With r2SCAN, we obtain for Nb3RhCo4Ir4 (P2/m) a ρ of 14.20 g/cm³, an average nearest-neighbor distance of 2.606 Å, an a of 5.341 Å, a lattice constant b of 3.784 Å, a lattice parameter c of 8.449 Å and a lattice parameter β (conventional cell) of 108.2 degrees.
With HSE06+D3, we obtain for Kr (R-3m) (at 8 GPa) a ρ of 4.792 g/cm³, an average nearest-neighbor distance of 3.450 Å and a shortest Kr nearest-neighbor distance of 3.450 Å. As measured, Kr (fcc, Fm-3m) at ambient pressure has a density of 3.093 g/cm³ (0 K).
Calculations on NbSnSi6C4Ge4 (Amm2) with r2SCAN yield a ρ of 4.685 g/cm³, an average nearest-neighbor distance of 2.060 Å, an a of 6.374 Å, a lattice constant b of 7.478 Å, a lattice parameter c of 10.69 Å and an average distance from the Nb site to its 4 nearest neighbors of 2.399 Å.
Calculations on SeO2 (C2/c) with r²SCAN+D3(BJ) yield a ρ of 4.171 g/cm³, an average nearest-neighbor distance of 1.746 Å, an a of 7.091 Å, a lattice constant b of 5.082 Å, a lattice parameter c of 4.975 Å and a lattice parameter β (conventional cell) of 99.63 degrees. When SeO2 (downeyite, P42/mbc) is measured, the density is 4.161 g/cm³ (X-ray).
With r2SCAN, we obtain for W9Nb2 (C2/m) a ρ of 17.08 g/cm³, an average nearest-neighbor distance of 2.751 Å, an a of 14.97 Å, a lattice constant b of 4.514 Å, a lattice parameter c of 5.294 Å and a lattice parameter β (conventional cell) of 90.01 degrees.
Calculations on Ni4BSi (P4/mmm) with r2SCAN yield a ρ of 7.080 g/cm³, an average nearest-neighbor distance of 2.144 Å, an a of 3.531 Å, a lattice parameter c of 5.148 Å and an average distance from the Ni site to its 10 nearest neighbors of 2.388 Å.
Calculations on In3Bi6SbAs2 (C2/m) with r2SCAN yield a ρ of 8.714 g/cm³, an average nearest-neighbor distance of 3.038 Å, an a of 7.429 Å, a lattice constant b of 12.96 Å, a lattice parameter c of 7.817 Å and a lattice parameter β (conventional cell) of 108.7 degrees.
With r2SCAN, we obtain for Nb3BC3 (Imm2) a ρ of 7.279 g/cm³, an average nearest-neighbor distance of 1.958 Å, an a of 3.000 Å, a lattice constant b of 3.094 Å, a lattice parameter c of 16.00 Å and a d_avg (Nb site to first-shell neighbours) of 2.523 Å.
Calculations on Cd3SnS3Te (Amm2) with r2SCAN yield a ρ of 5.942 g/cm³, an average nearest-neighbor distance of 2.736 Å, an a of 4.129 Å, a lattice constant b of 11.16 Å, a lattice parameter c of 8.241 Å and an average distance from the Cd site to its 6 nearest neighbors of 2.866 Å.
With HSE06+D3, we obtain for C10H6Te2 (P-1) a ρ of 2.673 g/cm³, an average nearest-neighbor distance of 1.260 Å, an a of 5.797 Å, a lattice constant b of 8.151 Å, a lattice parameter c of 10.38 Å and an average distance from the Te site to its 2 nearest neighbors of 2.073 Å.
With PBEsol, we obtain for ScF3 (P6_3/mmc) a ρ of 4.325 g/cm³, an average nearest-neighbor distance of 2.101 Å, an a of 3.738 Å, a lattice parameter c of 6.470 Å and an average distance from the Sc site to its 11 nearest neighbors of 2.302 Å. Measurements on ScF3 (Pm-3m) find a density of 2.5 g/cm³.
With r2SCAN, we obtain for Al4PBiSb2 (I-42m) a ρ of 4.455 g/cm³, an average nearest-neighbor distance of 2.590 Å, an a of 6.039 Å, a lattice parameter c of 24.18 Å and an average distance from the Bi site to its 4 nearest neighbors of 2.698 Å.
Calculations on HgSnSeTe (R3m) with r²SCAN+rVV10 yield a ρ of 8.105 g/cm³, an average nearest-neighbor distance of 2.966 Å, an a of 4.252 Å, a lattice parameter c of 20.64 Å and a shortest Hg nearest-neighbor distance of 2.942 Å.
Calculations on Rb2NiBrCl2I (Amm2) with HSE06 yield a ρ of 3.272 g/cm³, an average nearest-neighbor distance of 2.621 Å, an a of 4.574 Å, a lattice constant b of 11.43 Å, a lattice parameter c of 9.849 Å and an average distance from the Ni site to its 4 nearest neighbors of 2.325 Å.
With PBEsol, we obtain for MnFe2In (P4/mmm) a ρ of 8.567 g/cm³, an average nearest-neighbor distance of 2.629 Å, an a of 3.718 Å, a lattice parameter c of 3.947 Å and an average distance from the In site to its 12 nearest neighbors of 2.684 Å.
With r2SCAN, we obtain for Au3AsS4 (I-42m) a ρ of 7.461 g/cm³, an average nearest-neighbor distance of 2.347 Å, an a of 5.607 Å, a lattice parameter c of 11.24 Å and an average distance from the Au site to its 4 nearest neighbors of 2.492 Å.